ωB97M-V/SMD//B3LYP-D4 gives the aqueous cleavage of the Si-O bond of Si(OH)-O at a corner of the cage Si4O6, whose other corners bear H (a cluster model of SiO2) by water (3 additional explicit water molecules, pure water, associative mechanism) (remark: this method missed its lab check; the change with temperature is unreliable) a Gibbs energy barrier at 80 °C (largest rise from the reactants or any minimum reached first) of 72.5 kJ/mol, a log10 of the Eyring rate per bond in s⁻¹ (80 °C, in pure water) of 2.1, a Gibbs energy barrier at 160 °C (largest rise from the reactants or any minimum reached first) of 87.2 kJ/mol and a log10 of the Eyring rate per bond in s⁻¹ (160 °C, in pure water) of 2.4.